First-principles data

HSE06 at r²SCAN's lattice run on hexagonal GaN, Be-Sc pair (BeGa–ScGa), charge 0, Cs symmetry, local vibrational mode: the 3rd highest of 5, in a phonon gap (remark: its lab check passed, but had no case like this) finished: harmonic wavenumber = 459 cm-1
r²SCAN+rVV10 run on a-SiO₂ (4.1 OH/nm²), gain peak (mostly the umbrella of CH3 bonded to Si) in the infrared difference spectrum (after less before, reacting groups only, field normal to the surface, 20 cm-1 line width) of the step O-H* + SiMe3Cl → O-SiMe3* + HCl, 1.5 nm² surface cell (remark: such values missed their lab check in r2SCAN+rVV10; one small patch, and a learned potential made the glass; the product may have lower forms) finished: harmonic wavenumber = 1279 cm-1
PBEsol run on clean Mo(110) surface, band of the C-C stretch of CH bonded to two C and Co (the lower in wavenumber of 2 such; one mode per cell) at the reacting site after the step CoCp(CO)2 → Co(C5H5)(CO)* + CO*, 1.1 nm² surface cell (remark: such values missed their lab check in r2SCAN+rVV10; the product may have lower forms) finished: harmonic wavenumber = 1107 cm-1
rev-vdW-DF2 run on Ru(0001), with a quarter layer of O in hcp hollows (2×2), band of the Al-C stretch of CH3 bonded to Al (mixed with the rock of CH3 bonded to Al; one mode per cell) at the reacting site after the step AlMe3 → AlMe2* + Me*, 1.0 nm² cell (remark: such values missed their lab check in r2SCAN+rVV10; the product may have lower forms) finished: harmonic wavenumber = 659 cm-1
PBEsol run on hydroxylated (0001) face of La₂O₃ in the hexagonal phase with an areal density of 10.0 OH per nm², band of the bend of OH bonded to three La (mixed with the bend of OH bonded to Hf and La; the 2nd highest in wavenumber of 4 such; one mode per cell) at the reacting site after the step O-H* + O-HfCl3* → (O)2HfCl2* + HCl (earlier: HfCl4 binds at O-H and loses Cl as HCl), 1.2 nm² surface cell (remark: such values missed their lab check in r2SCAN+rVV10; one of several forms of this termination; the product may have lower forms) finished: harmonic wavenumber = 824 cm-1
r2SCAN run on wurtzite ZnO, Al-Na pair (AlZn–NaZn), charge 0, C1 symmetry, local vibrational mode: the 6th highest of 7, in a phonon gap (remark: its lab check passed, but had no case like this) finished: harmonic wavenumber = 310 cm-1
PBEsol at r²SCAN's lattice run on zinc-blende AlAs [F-43m], C on As's site, charge -1, Td symmetry, local vibrational mode: the highest of 4, 3-fold degenerate finished: harmonic wavenumber (64-site cell, one k-point) = 608 cm-1
PBEsol run on a-InGaZnO₄ (6.9 OH/nm²), band of the symmetric In-O stretch of OH bonded to In and Zr (mixed with the Zr-O stretch of OH bonded to In and Zr; antisymmetric Zn-O stretch of O bonded to two Zn and Zr; one mode per cell) at the reacting site after the step O-ZrCl3* + H2O → O-ZrCl2(OH)* + HCl (earlier: ZrCl4 binds at O-H and loses Cl as HCl), 1.2 nm² surface cell (remark: such values missed their lab check in r2SCAN+rVV10; one small patch, and a learned potential made the glass; other bonds also changed, which the equation doesn't show; the product may have lower forms; less sure, as it couples to atoms that were held) finished: harmonic wavenumber = 443 cm-1
HSE06 at r²SCAN's lattice run on polar orthorhombic HfO₂ [No. 29], C-Sc pair (CO–ScHf), charge +2, at a 3-fold site of O, C1 symmetry, local vibrational mode: the highest of 2 (remark: its lab check passed, but had no case like this) finished: harmonic wavenumber = 1119 cm-1
r2SCAN run on ordered Hf₀.₅Zr₀.₅O₂ [No. 7], Ga-N pair (GaHf–NO), polar orthorhombic phase, Hf and Zr in alternate (001) planes, charge +1, at a 3-fold site of O, C1 symmetry, local vibrational mode: the only one, mainly a stretch of O-N (remark: its lab check passed, but had no case like this) finished: harmonic wavenumber = 996 cm-1, harmonic wavenumber (¹⁵N in place of ¹⁴N at the defect's N) = 979 cm-1, harmonic wavenumber (¹⁸O in place of ¹⁶O at an O 1.39 Å from the defect's N) = 968 cm-1
rev-vdW-DF2 run on β-phase Si₃N₄ (0001) surface with areal densities of 6.0 NH₂/nm² and 6.0 NH/nm², band of the antisymmetric Si-Cl stretch of Cl bonded to Si (mixed with the symmetric Si-N stretch of NH bonded to two Si; 2 modes per cell) at the reacting site after the step N-H* + SiCl4 → N-SiCl3* + HCl, 1.5 nm² surface cell (remark: such values missed their lab check in r2SCAN+rVV10; the product may have lower forms; less sure, as it couples to atoms that were held) finished: harmonic wavenumber (intensity-weighted mean) = 551 cm-1
r²SCAN+rVV10 run on bare Al(111), gain peak (mostly the antisymmetric C-H stretch of CH3 bonded to C; the higher in wavenumber of 2 such) in the infrared difference spectrum (after less before, reacting groups only, field normal to the surface, 20 cm-1 line width) of the step Ru(dmbd)(CO)3 → Ru(dmbd)(CO)2* + CO* (dmbd = 2,3-dimethylbutadiene), 1.1 nm² cell (remark: such values missed their lab check in r2SCAN+rVV10; the product may have lower forms) finished: harmonic wavenumber = 3080 cm-1
rev-vdW-DF2 run on otherwise H-terminated Si(110), band of the symmetric As-H stretch of AsH2 bonded to Ge (mixed with the Si-H stretch of SiH bonded to three Si; one mode per cell) at the reacting site after the step AsH3(g) → AsH2* + H* (at two bonded surface atoms (bare Ge and bare Ge)), 1.3 nm² surface cell (remark: the product may have lower forms) finished: harmonic wavenumber = 2073 cm-1
r²SCAN+rVV10 run on hydroxylated (11̄02) face of α-Al₂O₃ with 4.1 singly coordinated and 4.1 multiply coordinated OH groups per nm², gain peak (mostly the bend of OH bonded to three Al) in the infrared difference spectrum (after less before, reacting groups only, field normal to the surface, 20 cm-1 line width) of the step O-H* + SiMe3(NMe2) → O-SiMe3* + HNMe2, 1.2 nm² surface cell (remark: such values missed their lab check in r2SCAN+rVV10; the product may have lower forms) finished: harmonic wavenumber = 1076 cm-1
PBEsol run on adsorbate-free (1̄11) face of monoclinic-phase ZrO₂, band of the rock of CH3 bonded to Si (the higher in wavenumber of 2 such; 3 modes per cell) at the reacting site after the step SiMe3(NMe2) → SiMe3* + NMe2*, 1.3 nm² surface cell (remark: such values missed their lab check in r2SCAN+rVV10; the product may have lower forms) finished: harmonic wavenumber (intensity-weighted mean) = 819 cm-1